Calculated properties

We ran ωB97M-V//ωB97X-D3(BJ) on the gas-phase fragmentation Si(NCO)⁺ → NCO⁺ + Si (remark: not checked against measurements) and found that its ΔE_diss(0 K) is 9.66 eV.
We ran ωB97M-V//ωB97X-D3(BJ) on gaseous Zr(NH2)(NMe2) (name: amido(dimethylamido)zirconium) (remark: a ground state's spin is unsure; spin-contaminated) and found that its energy change on structural relaxation of the anion after vertical electron attachment is -0.09 eV.
We ran PBE0-D3(BJ)//ωB97X-D3(BJ) on Br⁻ production by DEA to gas-phase SiHCl2Br with SiHCl2 as the neutral fragment (remark: not checked against measurements) and found that its thermochemical threshold at 0 K is 0.63 eV.
When the reaction O(g) → O(surface) on Al(110) slab, initially bare, with O surface coverage of 8.9 atoms per square nanometre (0.90 nm² cell) is calculated with RPBE//r2SCAN+rVV10 (remark: r2SCAN+rVV10 missed its lab check; a rebuilt layer, which a real surface needn't reach), the mean energy change of the reaction on going from zero to this coverage is -6.99 eV.
When N on O's site with added H near the interface of amorphous HfO2 on amorphous In3GaZn2O8 (6.4 Å into the amorphous In3GaZn2O8 from interface 1) is calculated with r²SCAN (remark: one site in one model; includes a wider rearrangement of the stack; not checked against measurements), the hydrogen binding energy (positive when bound, relative to the free atom) for a charge-conserving reaction at q = +2 is 3.22 eV.
We ran transition-state theory on rev-vdW-DF2//r2SCAN+rVV10 on the reaction SiMe3(NMe2) → C5H14NSi* + H* (by C-H scission; SiMe3(NMe2) = (dimethylamino)trimethylsilane) on disordered RuO2 layer on Ru(0001), with 3.8 OH per nm² (a model of ruthenium's native oxide) (1.57 nm² cell, gas at 10 Pa) (remark: this method missed its lab check on sticking probabilities; a by-product's leaving isn't counted; includes a change of the surface's moments; includes a rearrangement of the surface; its electronic state is in doubt; one patch of a glass that a learned potential made; with estimated vibrations) and found that its log10 of the net rate per site in s⁻¹ at 150 °C, ignoring competing reactions is -0.4, its log10 of the net rate per site in s⁻¹ at 250 °C, ignoring competing reactions is -0.4, its log10 of the net rate per site in s⁻¹ at 350 °C, ignoring competing reactions is -0.5 and its log10 of the net rate per site in s⁻¹ at 450 °C, ignoring competing reactions is -1.2.
We ran rev-vdW-DF2 on CH3OH* on Al/Rh-terminated RhAl(110) (remark: this method missed its lab check on binding energies) and found that its harmonic Gibbs free energy of adsorption at 10 Pa and 200 °C is 0.47 eV, its harmonic Gibbs free energy of adsorption at 10 Pa and 300 °C is 0.70 eV and its harmonic Gibbs free energy of adsorption at 10 Pa and 400 °C is 0.93 eV.
We ran r²SCAN on a substitutional Nb impurity (NbC) in C in Fd-3m (in its lowest form at each charge) and found that its relaxation volume of the defect with charge +1, electron chemical potential at the VBM is 14.9 Å³, its relaxation volume in charge state +1 with the Fermi level at the conduction band minimum is 15.7 Å³, its gradient of formation energy against tensile biaxial strain, (001) plane, charge +1, p-type limit (E_F at VBM) is -750 meV/%, its strain derivative of the defect formation energy for uniaxial stress along [110] (tensile strain positive), charge state +1, E_F at the VBM, minimum over defect orientations is -485 meV/% and its max ∂E_form/∂ε for [110] uniaxial stress, tension positive, maximum taken over orientations, charge state q = +1, ε_F = VBM is -255 meV/%.
We ran r2SCAN-D4/SMD//B3LYP-D4 on Si-H cleavage by HF(aq) in Si(OH)2F-H (3 further explicit waters, etchant at 1 mol/L, associative path) (remark: this method missed its lab check; the change with temperature is unreliable) and found that its log10 k (Eyring, per bond, k in s⁻¹, 80 °C, 1 M etchant) is 4.0.
We ran optB88-vdW//r2SCAN+rVV10 on the reaction RuO4 → RuO3* + O* at a full inhibitor layer of pivalic acid (bound by tBuCOOH → C5H9O2* + ½ H2; 3.8 per nm²), less one molecule per cell, on pristine Ru(0001) (1.57 nm² cell) (remark: not checked against measurements; an unconfirmed saddle; other bonds change too) and found that its ΔE_TS (vs. separated reactants) is -4.57 eV and its ΔE_TS = E_TS(with inhibitor) − E_TS(without inhibitor), best site on each surface is -0.01 eV.
We ran PBE0-D3(BJ)//ωB97X-D3(BJ) on the gas-phase ion-pair formation e⁻ + Htfac → tfac⁺ (rearranged) + H⁻ + e⁻ (parent molecule: trifluoroacetylacetone (enol), tfac: the neutral radical of the trifluoroacetylacetonato ligand) (remark: not checked against measurements) and found that its thermochemical threshold at 0 K is 12.33 eV.
When CN* → C* + N* on Rh(111) is calculated with rev-vdW-DF2 (remark: this method missed its lab check), the activation energy from the adsorbed reactant is 1.40 eV.
We ran G0W0@PBEsol on r2SCAN+rVV10 geometries on anatase-phase TiO2 ((001) film strained 50% of the way to the lattice of SrRuO3, space group I41/amd) (remark: not checked against measurements) and found that its calculated band-gap energy is 3.71 eV.
We ran scalar-relativistic MP2 on an isolated neutral P–Co atom pair (lowest electronic state found, relative to the separate atoms) (remark: not checked against measurements) and found that its potential energy of interaction with the atoms 1.1 Å apart is 29.83 eV and its potential energy of interaction with the atoms 2 Å apart is -1.922 eV.
We ran B2GP-PLYP-D3(BJ)//ωB97X-D3(BJ) on the gas-phase ion-pair formation e⁻ + tBuF → CH3CF(CH2)CH3⁺ (rearranged) + H⁻ + e⁻ (parent molecule: tert-butyl fluoride) (remark: not checked against measurements) and found that its thermochemical threshold at 0 K is 10.71 eV.
When an isolated neutral K–Ru atom pair (lowest electronic state found) is calculated with scalar-relativistic r2SCAN, the HOMO eigenvalue at an interatomic distance of 1.2 Å is -4.92 eV, the HOMO eigenvalue at an interatomic distance of 1.3 Å is -4.72 eV, the HOMO eigenvalue at an interatomic distance of 1.4 Å is -4.66 eV, the HOMO eigenvalue at an interatomic distance of 1.5 Å is -4.39 eV, the HOMO eigenvalue at an interatomic distance of 1.6 Å is -4.03 eV and the HOMO eigenvalue at an interatomic distance of 1.8 Å is -3.40 eV.